Formula  Space group  Functional  Remark  Result
ScInW2O8  P-3m1  r2SCAN meta-GGA  doubtful  harmonic average of the effective mass of holes over crystal directions 3.983 m_e
In2AlSb3  Cm  HSE12s  without LO-TO splitting  highest Γ-point phonon frequency 224 cm^-1
LaOsH6  R-3m  MACE-MPA-0 (machine-learned potential)  doubtful: it relaxed to a cell whose proportions differ from the given one's by over 8%  elastic constant C44 8.85 GPa; Poisson's ratio (Hill) 0.325; polycrystalline longitudinal sound velocity 3.528 km s⁻¹; vt (polycrystal) 1.798 km s⁻¹; elastic Debye temperature θD 287.2 K
Ba2TlTaO6  Fm-3m  r2SCAN+D3(BJ)-ATM  -  average ε∞ 4.814; isotropically averaged refractive index n(λ → ∞) 2.194; birefringence Δn (ne − no) 0.000